First-principles data

near-interface Si vacancy, SiO2 on the polar faces of 4H SiC, model no. 3, Si-face (0001) 4H-SiC/SiO2 interface 1, 0.6 Å into the 4H-SiC, 3C+1O coordination / HISS (remark: one site in one model; shallow levels aren't counted; the defect moves or rebonds away from this site; includes a wider rearrangement of the stack; its rebonding leaves an atom further out short of a bond; a broken-symmetry spin state) / stable charge with the Fermi level at the VBM of 4H-SiC 2 e / stable charge with the Fermi level at the CBM of 4H-SiC -3 e
otherwise H-covered diamond(110) surface, reaction CH3* → CH2* + H* (decomposition of an adsorbed fragment; the group's H moves to a surface C atom that is bonded to its site) at two bonded surface atoms (C-CH3 and bare C), A_cell = 1.07 nm² / transition-state theory on HSE06-D3(BJ)//r2SCAN+rVV10 (remark: r2SCAN+rVV10 missed its lab check on barriers) / log10 of the rate constant of crossing the barrier in s⁻¹ (700 °C) 4.9 / log10 of the rate constant of crossing the barrier in s⁻¹ (900 °C) 6.3 / log10 of the rate constant of crossing the barrier in s⁻¹ (1100 °C) 7.3
ZrO2(-111) (monoclinic, hydroxylated, bridging OH at 4.5 nm⁻²), Si atom (bonded to 3 O and C) of intact adsorbed (3-aminopropyl)triethoxysilane, surface concentration Γ = 0.75 nm⁻² / r2SCAN ΔSCF on r2SCAN+rVV10 geometries (remark: not checked against measurements; a bond of the surface opens) / core-level Si 2p3/2 binding-energy shift (relative to Si bonded to 3 O and C in gaseous APTES) 0.25 eV / initial-state part of the Si 2p3/2 shift (relative to Si bonded to 3 O and C in gaseous APTES) 1.06 eV / final-state (screening) part of the Si 2p3/2 shift (relative to Si bonded to 3 O and C in gaseous APTES) -0.81 eV
bare (-111)-oriented monoclinic HfO2 surface, one impact of a neutral 25 eV Br atom, incidence along the surface normal, lateral distance 0.80 Å to the O atom 1.2 Å below the top and 1.59 Å to the Hf atom 1.2 Å below the top, slab temperature 0 K, at peak projectile force / RPBE on r2SCAN geometries (remark: not checked against measurements; one trajectory, not a mean) / potential energy (relative to the slab at rest and the projectile far away) 11.89 eV
a-Si3N4 whose surface holds 4.3 F and 4.3 NH per nm², C atom (in CO; bonded to O, and to N and Si of the surface) of reacted CO (inserted into a surface Si-N bond), surface concentration Γ = 0.86 nm⁻² / r2SCAN ΔSCF on r2SCAN+rVV10 geometries (remark: its lab check passed, but had no case like this; one small patch, and a learned potential made the glass; the surface is metastable, as it has a lower form; other products may be lower; less sure, as electrons probably drifted into a level that the hole pulls down) / core-level C 1s binding energy (from the vacuum level of the adsorbate-free surface, calibrated to one measured line) 291.82 eV
Ge diffusion along the Si-terminated 3C-SiC(111)/Cu(111) coincidence interface, commensurate 13:9 interface supercell, rotated 13.9°, SiC strained -1.4%/-1.4% / r2SCAN meta-GGA (remark: this method missed its lab check; an idealized interface) / activation energy including any defect formation (along [-101]) 1.89 eV / activation energy including any defect formation (along [1-21]) 1.89 eV / activation energy in the easiest direction minus the bulk's 0.14 eV / activation energy in the easiest direction minus the bulk's, plus the segregation energy -0.31 eV
a-InGaO (In:Ga = 1:1), Ga atom (bonded to 4 O; 3.48 Å from the defect) at an O vacancy (charge +2; the missing O was bonded to 3 Ga; nearest metals Ga at 2.2 Å, Ga at 2.2 Å, Ga at 2.8 Å, Ga at 2.9 Å and Ga at 3.5 Å) / r2SCAN meta-GGA (remark: not checked against measurements; a learned potential made the glass; without the cell's charged background, about 0.2 eV higher per unit of positive charge; with the core hole its sign may differ) / initial-state Ga 1s binding-energy shift (relative to its element's mean in the defect-free film) 0.05 eV / initial-state Ga 1s binding-energy shift (relative to the same atom without the defect) 0.10 eV
clean Al(111), ordered monolayer of the phosphonic acid C10H6F17O3P (R-PO(OH)2 → RPO3H* + ½ H2, R = 1H,1H,2H,2H-perfluorodecyl), 3.63 molecules/nm², 1 per cell / rev-vdW-DF2 (remark: not checked against measurements; a thicker slab binds a little more weakly) / reaction energy per molecule (from the uncoated surface and the gas, negative if favourable) -2.99 eV / reaction energy per area (from the uncoated surface and the gas, negative if favourable) -10.9 eV/nm²
Al3 Sc1 (No. 221), Cu3Au-type structure, (111) biaxial tension, in-plane strains equal, out-of-plane direction relaxed / DFT (PBEsol) (remark: past the first instability in r2SCAN) / mean in-plane true stress (at 12% biaxial strain) 12.8 GPa / mean in-plane true stress (at 14% biaxial strain) 13.3 GPa / mean in-plane true stress (at 16% biaxial strain) 13.7 GPa / mean in-plane true stress (at 18% biaxial strain) 13.9 GPa / mean in-plane true stress (at 20% biaxial strain) 14.1 GPa / mean in-plane true stress (at 22% biaxial strain) 14.1 GPa
gas-phase product complex Sc(N(CH3)2)2(SiH3)·HN(CH3)2 from the silylation Sc(N(CH3)2)3 + SiH4, multiplicity = 1 / PW6B95-D3(BJ)//ωB97X-D3(BJ) (remark: not checked against measurements) / enthalpy at 298 K relative to the separated reactants -40.6 kJ/mol
aqueous-phase Si–Br bond breaking induced by the HF2⁻ ion in Si(SiH3)3–Br (model cluster for halogen-etched silicon), no extra explicit H2O, [etchant] = 1 M, associative mechanism / r2SCAN-D4/SMD//B3LYP-D4 (remark: this method missed its lab check; the change with temperature is unreliable; rough, as its top isn't a saddle; with so few waters the barrier may be far off) / log10 of the Eyring rate per bond in s⁻¹ (80 °C, 1 mol/L of etchant) 8.6
zinc-blende-type AlN alloyed with Sr and Ge at cation fractions of 8.33% and 8.33%, respectively, zero pressure, one Al40Sr4Ge4N48 SQS / r2SCAN meta-GGA (remark: not checked against measurements) / lattice constant a 4.469 Å
otherwise adsorbate-free InP(110) surface, reaction Cl* + H* → HCl(g) (recombinative desorption) at two top atoms that face each other across a trough (In-Cl and P-H), in-plane supercell area 1.47 nm² / r2SCAN+rVV10 (remark: the saddle may be that of another motion) / Cl-H distance at the transition state (a bond that the reaction forms) 1.29 Å / P-H distance at the transition state (a bond that the reaction breaks) 3.85 Å / In-Cl distance at the transition state (a bond that the reaction breaks) 2.94 Å / lower bound on the transition state's imaginary frequency 120 cm-1
breaking of the Al-Sb bond in a cluster model of AlSb, AlCl2(H2O)-SbH2, on reaction with HF in the aqueous phase, 3 extra explicit H2O, [etchant] = 1 M, incoming ligand coordinates to the metal first / PBE0-D3(BJ)/SMD//B3LYP-D4 (remark: this method missed its lab check; includes the metal's uptake of water; the metal may hold too few waters) / Gibbs energy of the reactant complex relative to the separated reactants (25 °C) -4.9 kJ/mol / Gibbs energy of the first transition state relative to the separated reactants (Al-F forms and H transfer, 25 °C) 22.3 kJ/mol / Gibbs energy of the intermediate relative to the separated reactants (with the bond whole and a new group other than water on the metal, 25 °C) -33.1 kJ/mol / Gibbs energy of the second transition state relative to the separated reactants (Al-Sb breaks and 2 H transfers, 25 °C) 20.6 kJ/mol / Gibbs energy of the product complex relative to the separated reactants (25 °C) -87.9 kJ/mol
Ir(111) with 0.25 ML of O in fcc hollows, (2×2), band of the Ir-H stretch of IrH bonded to 9 Ir (one mode per cell) at the reacting site after the step Pt(MeCp)Me3 → C9H15Pt* + H* (Pt(MeCp)Me3 dissociates at a C-H bond of the ring's methyl), 1.0 nm² per periodic cell / r2SCAN+rVV10 (remark: not checked against measurements; the product may have lower forms) / infrared intensity (per cell, field normal to the surface) 1.0 km/mol
W (No. 229), silver impurity atom on the (110) facet, non-reconstructed (5 4 -1) slab, steps ∥ [1-11], 11.6 Å terraces, 8.2 Å of step per Ag atom / RPBE on rescaled PBEsol geometries (remark: the same calculation in r2SCAN+rVV10 missed its lab check; a single point with large forces left, so relaxing it would change the energy) / binding energy to the step (from its best terrace site to its best step site, positive if it gathers at steps) 0.26 eV / change in the step energy per length (on moving the Ag from the terrace to the step) -32 meV/Å / log10 of the ratio of its best step site's occupancy to its best terrace site's (dilute Boltzmann estimate at 25 °C) 4.5 / log10 of the ratio of its best step site's occupancy to its best terrace site's (dilute Boltzmann estimate at 200 °C) 2.8 / log10 of the ratio of its best step site's occupancy to its best terrace site's (dilute Boltzmann estimate at 400 °C) 2.0
Si–Si bond breaking by F⁻ attack on Si(OH)3-Si(SiH3)3 in water (cluster model for Si), 3 extra explicit H2O, [etchant] = 1 M, associative pathway / r2SCAN-D4/SMD//B3LYP-D4 (remark: this method missed its lab check; the change with temperature is unreliable) / log10 of the Eyring rate per bond in s⁻¹ (80 °C, 1 mol/L of etchant) 5.3
reaction of HCl with the zirconium silicate model compound ZrF3-OSi(OH)3 to break the Zr–O bond under aqueous conditions, 3 more waters included explicitly, 1 mol dm⁻³ etchant with its components already associated, metal first takes up the new ligand / ωB97M-V/SMD//B3LYP-D4 (remark: this method missed its lab check; the metal has fewer neighbors than in many solids, so may react far more easily than its film; the metal may hold too few waters; ωB97M-V's barriers on metals are below measured ones; forms with a further bridge, which can be much lower, were left out) / gas-phase electronic part of the Gibbs energy barrier at 25 °C 46.4 kJ/mol / continuum solvation part of the Gibbs energy barrier at 25 °C -16.2 kJ/mol / zero-point part of the Gibbs energy barrier at 25 °C 3.4 kJ/mol / thermal enthalpy part of the Gibbs energy barrier at 25 °C -3.8 kJ/mol / entropic (-TΔS) part of the Gibbs energy barrier at 25 °C 9.3 kJ/mol
Al1 F3, struck F lattice atom, α-AlF3, 2 Al neighbours, 176-atom supercell at 0 K, PKA direction ≈3° from [10-10], 49° from the closest bond direction, impact parameter 0.3 Å with the F atom 5.0 Å ahead, single trajectory at E_PKA = 29.7 eV / r2SCAN molecular dynamics / kinetic energy of the struck atom (at 30.27 fs) 3.11 eV / kinetic energy of the struck atom (at 45.41 fs) 0.38 eV / kinetic energy of the struck atom (at 70.15 fs) 0.07 eV / kinetic energy of the struck atom (at 101.1 fs) 0.90 eV / kinetic energy of the struck atom (at 151.48 fs) 0.16 eV / kinetic energy of the struck atom (at 226.79 fs) 0.07 eV
hybrid organosilica glass (SiCOH) with CH2 substituted for one in four bridging oxygens (simulation cell Si32C16O48H32), reaction Si-C + H2S → Si-SH + H-C of one molecule with one Si-C bond, single typical site: bond length 1.84 Å, Si under attack with 3 O and 1 C neighbors, departing C with 2 H and 2 Si neighbors and angles to the bond of 110°, 110° and 110° / r2SCAN+rVV10 (remark: the glass is a bond-switching model; other bonds change too) / zero-point correction to the transition-state energy (relative to the free gas and the empty glass) 0.03 eV
diffusion of the Sc self-interstitial along the coincidence interface of Al3Sc(111) with N-terminated wurtzite AlN(000-1), matched at 4:13 surface cells, rotated by 13.9°, AlN strained by 3.2% and 3.2% / RPBE (remark: the same calculation in r2SCAN missed its lab check; an idealized interface; the defect's lowest form includes an antisite, and might come apart; a path might leave an antisite behind; may depend on the cell's width) / migration barrier (along [10-1]) 2.54 eV / migration barrier (along [-12-1]) 2.54 eV / migration barrier in the easiest direction minus the bulk's 1.75 eV / migration barrier in the easiest direction minus the bulk's, plus the segregation energy -1.93 eV
α-Al2O3 (No. 167), complex of Y substituting for Al and Zr substituting for Al, charge -1, spin 1, about C1 symmetry, nucleus: O with 2 Al at 1.74 to 1.83 Å, 1 Zr at 2.10 Å and 1 Y at 2.21 Å, 2.1 Å from the atom with the most spin / HSE06 hybrid DFT / isotropic ¹⁷O hyperfine coupling a 3.66 MHz / axial ¹⁷O hyperfine coupling b (A∥ = a + 2b) 1.68 MHz / quadrupole coupling eQVzz/h of ¹⁷O -2.17 MHz / field-gradient asymmetry η 0.70 / net spin on the atom (in its Voronoi cell) 0.099 electrons / net s spin on the atom (in its PAW sphere) -0.001 electrons
zinc-blende BAs, interstitial Be diffusion, path: the lowest for long-range travel, charge +2 / r2SCAN meta-GGA (remark: not checked against measurements) / migration barrier at a hydrostatic volume change of -1.5% 1.259 eV / migration barrier at a hydrostatic volume change of +1.5% 1.189 eV / migration barrier at -2% biaxial strain in the (001) plane in the most favourable orientation 1.291 eV / migration barrier at +2% biaxial strain in the (001) plane in the most favourable orientation 1.146 eV / migration barrier at -1% strain under uniaxial stress along [110] in the most favourable orientation 1.231 eV / migration barrier at +1% strain under uniaxial stress along [110] in the most favourable orientation 1.197 eV
monoclinic (P21/c) Hf0.5Zr0.5O2 with uncompensated vacancies on 3.12% of the O sites, clamped to the polar phase's (111) plane at +2% biaxial strain, in its own lowest orientation, one quasi-random Hf16Zr16O62 cell / DFT (PBEsol) (remark: not checked against measurements) / energy relative to the polar Pca21 film -17.2 meV per formula unit